DFT (r2SCAN) predicts that TbY2Ni6B6C3 in I4/mmm, #139 has a heat of formation of -0.6 eV atom⁻¹.
DFT (r2SCAN) gives GeIrO4 in Cmmm, #65 (remark: the magnetic order is undecided) a largest local moment of 0.36 Bohr magnetons, a magnetic polarization J of 0.00 T, a spin polarization ratio at the Fermi energy (absolute value) of 0.00 % and an energy of the lowest non-ferromagnetic order relative to the ferromagnetic state of -4 meV per magnetic atom.
RPBE gives a (001)-oriented surface of Mo2GaSi3 in P4mm, #99 (slab: large) an energy of carbon adsorption with the revised Perdew–Burke–Ernzerhof (RPBE) functional of 1.83 eV, an energy of oxygen adsorption with the revised Perdew–Burke–Ernzerhof (RPBE) functional of -0.17 eV and a ΔE_C* − ΔE_O* (RPBE) of 2.01 eV.
DFT (r2SCAN) gives Mg2Zn2Te3Se in P-4m2, #115 a V/N of 29 A^3/atom.
r²SCAN, against HSE06's band edges predicts that Ag_i in Hf2GeSiO8 in P-1, #2 has a donor level below the CBM of 1.84 eV, a depth of the deepest CTL from the closest band edge of 1.84 eV and an acceptor ionisation energy (EA − EV) of 4.49 eV.
DFT (r2SCAN) predicts that TaNi13Pd2Al4 in P4/m has a crystallographic density Dx of 9.01 g/cm^3, a formation energy with respect to competing phases of 28 meV per atom, a cohesive energy per atom of 4.98 eV atom⁻¹ and an electronic density of states at the Fermi level N(EF) of 0.63 per eV per atom.
DFT (r2SCAN) predicts that ScBS3 in R-3, #148 has a crystallographic density Dx of 2.48 g/cm^3, a formation energy with respect to competing phases of 127 meV per atom and a cohesive energy per atom of 5.04 eV atom⁻¹.
DFT (r2SCAN) gives Ca2Rh2Hg in Immm, #71 a heat of formation of -0.5 eV atom⁻¹.
DFT (PBEsol) gives a (10-1)-oriented surface of Sm4RhSn4 in C2/m, #12 an electron work function of 3.3 eV.
DFT (r2SCAN) gives Ta6W5Sn2 in I4/mmm a magnetic moment per atom of 0.0 μ_B/atom.
DFT (PBEsol) gives a (110)-oriented surface of TiGe2O6 in C2/c, #15 an ionization potential (IP) of 7.6 eV.
r²SCAN+rVV10 gives Na2ZnH2Te in Pnma, #62 a V/N of 19 A^3/atom.
RPBE gives the (201) surface of Y2Ru2In in P4/mbm a non-dissociative N2 adsorption energy with the RPBE functional of -1.08 eV.
When ScBO3 (R-3c) is measured, the density is 3.45 g/cm³ (calcite type). DFT (PBEsol) predicts that calcite-type scandium orthoborate has a crystallographic density Dx of 3.47 g/cm^3 and a formation energy with respect to competing phases of 20 meV per atom.
r²SCAN+rVV10 gives RbK2Rh9In3Sn8 in P-6m2, #187 a K0 of 37 GPa.
HSE06+D3 gives BaIn2SiS6 in P31 a heat of formation of -1.1 eV atom⁻¹.
DFT (r2SCAN) predicts that half-Heusler LiGaSn in F-43m, #216 has a crystallographic density Dx of 4.97 g/cm^3, a formation energy with respect to competing phases of 65 meV per atom, a cohesive energy per atom of 2.79 eV atom⁻¹ and an electronic density of states at the Fermi level N(EF) of 0.03 per eV per atom.
r²SCAN+rVV10 gives the (101) surface of Ba2CuInO3Te in P4/nmm (remark: about 0.7 eV less on a face of like energy) a VBM depth below vacuum (semi-local functional) of 3.55 eV and a depth of the conduction band minimum below the vacuum level in semilocal DFT of 3.28 eV.
DFT (PBEsol) gives UZrN2 in R-3m a K0 of 235 GPa.
DFT (r2SCAN) predicts that AcW2Si2C in P4/mmm, #123 has a V/N of 17 A^3/atom.
DFT (r2SCAN) predicts that LaMg2Pt3 in P6/mmm has a magnetic moment per atom of 0.0 μ_B/atom.
DFT (r2SCAN) gives LaPdSbO in P4/nmm a magnetic moment per atom of 0.0 μ_B/atom.
DFT (r2SCAN) predicts that Ta5C3N3 in Cmcm has a γ (most stable face and termination, C-rich limit) of 0.71 J/m^2 and a Φ for the most stable face and termination at the C-rich extreme of 5.60 eV.
DFT (r2SCAN) predicts that a (011)-oriented surface of Ta2WC3 in Pnma, #62 has an electron work function of 4.0 eV.
DFT (r2SCAN) predicts that a (001)-oriented surface of Li8Th3HfTe12 in C2, #5 has a surface energy γ of 0.3 J/m^2.
r²SCAN+rVV10 predicts that Na3In2AlTe6 in I-42d, #122 has a heat of formation of -0.7 eV atom⁻¹.
MS2 predicts that LuIn3 in Pm-3m has a magnetic moment per atom of 0.0 μ_B/atom.
Measurements on MgSe (zincblende, F-43m) find a band gap of 4.0 eV. hybrid DFT (HSE06) gives MgSe (magnesium selenide) in P6_3/mmc, #194 a calculated Eg of 2.9 eV.
DFT (r2SCAN) gives ZrCoAl2 in Cmcm, #63 a heat of formation of -0.5 eV atom⁻¹.
DFT (r2SCAN) gives Mn3Pd in Pm-3n, #223 a V/N of 15 A^3/atom.
DFT (r2SCAN) predicts that KNa3B16P20 in P-4m2, #115 has a heat of formation of -0.4 eV atom⁻¹.
r²SCAN+rVV10, without spin-orbit coupling, at 300 K gives Ba2SiS4 (barium orthothiosilicate) in P2_1/m, #11 a conduction-band density of states effective mass of 1.53 m₀ and a hole DOS mass of 3.04 m₀.